Calculated properties

amorphous InGaZnO4 (a-InGaZnO4), O atom (bonded to 2 In and 1 Zn; 2.81 Å from the defect) at an O vacancy holding one H (charge -1; as H on metal; the missing O was bonded to 1 In, 1 Ga and 2 Zn; nearest metals Ga at 1.7 Å, Zn at 2.0 Å, Zn at 2.4 Å, In at 3.1 Å and Ga at 3.2 Å)
functional: r²SCAN
remark: not checked against measurements; a learned potential made the glass; it may ionize in a larger cell; metals trap two of the electrons, and in HSE06 such forms are almost never as stable as charge +1; without the cell's charged background, about 0.2 eV higher per unit of positive charge; with the core hole its sign may differ
initial-state ΔBE(O 1s) vs. the O mean in the defect-free film: -0.90 eV
initial-state contribution to the O 1s binding energy shift, referenced to the same atom with no defect present: 0.16 eV

pair of neutral Y and Hg atoms in vacuum, lowest-energy electronic solution found, head-on encounter, energy as E_CM
functional: scalar-relativistic Hartree-Fock
remark: not checked against measurements
closest-approach distance at 1 eV: 2.674 Å
closest-approach distance at 3 eV: 2.277 Å
closest-approach distance at 10 eV: 1.889 Å
closest-approach distance at 30 eV: 1.556 Å
closest-approach distance at 100 eV: 1.233 Å
closest-approach distance at 300 eV: 0.976 Å

Σ97 (940)[001] symmetric tilt grain boundary in fcc Cu
functional: r²SCAN
minimum Cu-Cu distance: 2.25 Å

Ru (0001), bare, reaction Ru(cymene)(chd) → Ru(cymene)* + chd* (Ru(cymene)(chd) = (1,3-cyclohexadiene)(p-cymene)ruthenium) at a full inhibitor layer of butanethiol (bound by BuSH → C4H9S* + ½ H2; 5.7 per nm²), less one molecule per cell,, 1.57 nm² supercell, gas pressure 10 Pa
functional: transition-state theory on optB88-vdW//r²SCAN+rVV10
remark: not checked against measurements; from a constrained structure, not a true saddle; with estimated vibrations
log10 of the first-order rate constant for reaction of the adsorbed species, in s⁻¹, at 250 °C: -46.2

S adsorbed on Si(111):H, one H per top Si atom, coverage 0.87 per nm², reacted: SH (with H from the surface, on Si)
functional: rev-vdW-DF2//r²SCAN+rVV10
remark: not checked against measurements; other products may be lower
energy change on reactive adsorption of the gas-phase molecule (negative if exothermic): -3.83 eV

Ti in place of one Si atom in the top plane of the Si-terminated hexagonal MoSi2(10-11) surface
functional: BEEF-vdW on rescaled rev-vdW-DF2 geometries
remark: the same calculation in rev-vdW-DF2 missed its lab check on pure metals
Ti_Si defect formation energy with chemical potentials from solid Ti and solid Si: -0.03 eV
solute segregation energy (zero at the corresponding site 4.5 Å deep, negative where this site is more stable): -0.60 eV

α-cristobalite SiO2(101) slab bearing 4.9 single silanols (≡Si-OH) per square nanometer of surface, band of the torsion of OH bonded to Si (one mode per cell) at the reacting site after the step O-H* + HfCl4 → O-HfCl3* + HCl, in-plane cell area of 1.6 nm²
functional: GGA-PBEsol
remark: not checked against measurements; the product may have lower forms; rough, from few k-points
in-plane IR intensity per cell (x + y): 110 km/mol

adlayer of NiCp on Ni(111), in-plane cell area 0.85 nm²
functional: rev-vdW-DF2
surface work function at 4.7 adsorbates/nm²: 4.22 eV
average Bader charge per adsorbate at a coverage of 4.7 nm⁻²: -0.14 e

palladium cobaltate delafossite
functional: GGA-PBEsol
hexagonal lattice constant a: 2.814 Å
c_hex: 17.622 Å

CH3OH(ads) → CH3O(ads) + H(ads) on Si-terminated IrSi(011) (axes b < a < c)
functional: harmonic transition-state theory on r²SCAN+rVV10//rev-vdW-DF2
remark: the same calculation in rev-vdW-DF2 missed its lab check on barriers
log10 of the forward rate constant in s⁻¹ at 200 °C: 12.0
log10 of the forward rate constant in s⁻¹ at 300 °C: 12.1
log10 of the forward rate constant in s⁻¹ at 400 °C: 12.2
log10 of the reverse rate coefficient in s⁻¹ per surface site at 300 °C, for unit coverages of the reacting species: 3.1
common logarithm of the reaction probability per molecule striking the surface from the gas at 300 °C: 0.0

tetragonal (P42/nmc) HfO2 with Ca on 6.25% of the cation sites and Mo on 6.25% of the cation sites, stress-free, one quasi-random Hf28Ca2Mo2O64 cell
functional: r²SCAN+rVV10
remark: the tetragonal cell is distorted, and is tetragonal only on average
O effective coordination number: 3.1
mean bond length of oxygen atoms: 2.103 Å

anatase TiO2 (I41/amd), F on O's site, charge +1
functional: r²SCAN
avg. Bader charge (2 O sites, 3.1 Å from defect center): -1.16 e
avg. Bader charge (2 O sites, 3.6 Å from defect center): -1.16 e
avg. Bader charge (2 O sites, 3.8 Å from defect center): -1.14 e
atoms-in-molecules (AIM) charge of one oxygen atom 4.1 Å from the defect's center: -1.14 e
avg. Bader charge (2 Ti sites, 4.3 Å from defect center): 2.33 e

product adduct of the vapor-phase abstraction step TiI4 + SiH3 → TiI3 + SiH3I, calculated as a doublet
functional: PBE0-D3(BJ)//ωB97X-D3(BJ)
remark: not checked against measurements
relative enthalpy at 298 K (vs. separated reactants): -132.9 kJ/mol

bare (110)-oriented tungsten surface, ordered monolayer of the amine C8H19N (R-NH2 → RNH2*, R = octyl), 4.72 molecules/nm², 1 per cell
functional: optB88-vdW on rev-vdW-DF2 geometries
remark: this kind of calculation missed its lab check; such changes were mostly too negative; noisy by about 0.05 eV
ΔWF upon coating: -2.90 eV

product complex of the gas-phase reaction Si(CH3)3(N(CH3)2) + Si(OCH3)(OSiH3)3 → Si(CH3)3(OCH3) + Si(OSiH3)3(N(CH3)2), singlet; second reactant: a molecular model of a methoxy group; surface modeled: silica
functional: ωB97M-V//ωB97X-D3(BJ)
remark: not checked against measurements
relative enthalpy at 298 K (vs. separated reactants): -36.0 kJ/mol

gaseous InH2(NMe3), name: dihydrido(trimethylamine)indium
functional: ωB97X-D3(BJ)
In partial atomic charge (Hirshfeld): 0.12 e
Hirshfeld charge on each terminal H atom bonded to the central In: -0.18 e
Hirshfeld charge on the trimethylamine ligand: 0.23 e
Hirshfeld N_α − N_β for the In atom: 0.76
Hirshfeld spin population of each monatomic H ligand on the central In: 0.09
Hirshfeld spin population on the trimethylamine ligand: 0.07

amorphous mixed oxide of indium, gallium and zinc in the atomic proportions 1:3:6, 13 O atoms (those within 4 Å of the defect) at an O vacancy holding one H (charge +1; as H on metal; the missing O was bonded to 1 Ga and 3 Zn; nearest metals Zn at 1.8 Å, Zn at 1.9 Å, Zn at 2.3 Å, Ga at 2.8 Å and Zn at 3.3 Å)
functional: r²SCAN
remark: not checked against measurements; a learned potential made the glass; without the cell's charged background, about 0.2 eV higher per unit of positive charge
initial-state ⟨E_B(defect) − E_B(no defect)⟩ for the O 1s level of the same atoms: 0.10 eV

Al2O3/SiO2 gate stack on Si(001), O atom (bonded to 3 Al at 1.79 to 1.95 Å; 4.5 Å into the amorphous Al2O3 from the SiO2/Al2O3 interface nearest the channel's lower face) in a stack
functional: HSE06 ΔSCF
remark: atoms' shifts narrowly missed their lab check; one small model of the interface; includes this model's interface dipole
O 1s photoelectron peak shift in binding energy, zeroed at the mean line within the amorphous SiO2 film on the channel's upper side: -0.45 eV

D023 ZrAl3 (I4/mmm)
functional: rev-vdW-DF2
minimum Al-Al distance: 2.834 Å
minimum Al-Zr distance: 2.836 Å

AlB2-type scandium diboride
functional: GGA-PBEsol
remark: not checked against measurements
ballistic-limit conductance per cross-sectional area, current crossing the (0001) plane: 0.694 ×10¹⁵ S/m²
ballistic-limit conductance per cross-sectional area, current crossing the (10-10) plane: 0.795 ×10¹⁵ S/m²
ballistic-limit conductance per cross-sectional area, current crossing the (11-20) plane: 0.790 ×10¹⁵ S/m²
ballistic-limit conductance per cross-sectional area, current crossing the (10-11) plane: 0.775 ×10¹⁵ S/m²
mean ballistic G/A, averaged over all planes: 0.773 ×10¹⁵ S/m²

fluorinated (-111) surface of monoclinic HfO2 with 18.3 F atoms per nm², ligand transfer F* + BCl3 → Cl* + BFCl2, which hands Cl to a top Hf atom (originally bonded to 5 F and 3 O; already with 1 Cl in place of as many F), surface area of 1.31 nm² per cell
functional: r²SCAN+rVV10
remark: the starting surface has a lower form; the surface is metastable, as it has a lower form
Bader charge of the reacting Hf at the TS: 2.72 e
Bader charge of the reacting F at the TS: -0.85 e
Bader charge of the reacting B at the TS: 2.18 e
Bader charge of the reacting Cl at the TS: -0.56 e

amorphous Ga2O3, O atom (neighbours Ga at 1.95 Å (which has 3 O), Ga at 1.97 Å (5 O), Ga at 2.00 Å (4 O), Ga at 2.10 Å (5 O); 2.22 Å from the defect) at an O vacancy (charge 0; the missing O was bonded to 3 Ga; nearest metals Ga at 1.6 Å, Ga at 1.6 Å, Ga at 1.9 Å, Ga at 3.4 Å and Ga at 3.5 Å)
functional: HSE06 ΔSCF on r²SCAN geometries
remark: not checked against measurements; a learned potential made the glass
O 1s chemical shift in binding energy, referenced to the average of all O sites in the defect-free film: 0.73 eV

amorphous In-Ga-Zn oxide (In:Ga:Zn = 3:1:2), O atom (bonded to 1 In and 2 Ga at 1.84 to 2.34 Å), defect-free, quenched sample 6
functional: r²SCAN with semicore states
remark: such values missed their lab check; a learned potential made the glass
¹⁷O quadrupole coupling C_Q (eQV_zz/h): 4.45 MHz

gaseous [NbF5]2, name: niobium pentafluoride dimer
functional: ωB97M-V without VV10//ωB97X-D3(BJ)
remark: not checked against measurements
isotropic static electronic polarizability: 12.0 Å^3